According to r²SCAN+rVV10, a parallel bilayer of WSi2N4 midway between AbBcBbA BcCaCcB and AbBcBbA CaAbAaC stacking (stacking order: bottom → top, anions: uppercase, doping: symmetric dual gate, carrier temperature: 300 K, geometry: fixed) (remark: not checked against measurements) has an electronic free energy relative to AbBcBbA BcCaCcB stacking with 3×10¹³ holes per cm² of 12.81 meV per unit cell, an electronic free energy relative to AbBcBbA BcCaCcB stacking with 1×10¹³ holes per cm² of 12.84 meV per unit cell, an electronic free energy relative to AbBcBbA BcCaCcB stacking with 0.3×10¹³ holes per cm² of 12.78 meV per unit cell, an electronic free energy relative to AbBcBbA BcCaCcB stacking with no carriers of 12.71 meV per unit cell, an electronic free energy relative to AbBcBbA BcCaCcB stacking with 0.3×10¹³ electrons per cm² of 12.78 meV per unit cell and an electronic free energy relative to AbBcBbA BcCaCcB stacking with 1×10¹³ electrons per cm² of 12.81 meV per unit cell.